{"compound": "defect chalcopyrite zinc thiogallate", "system": "(001) in-plane biaxial strain of -2%", "method": "AM05", "mean atomic volume [Å³ per atom]": 20.3}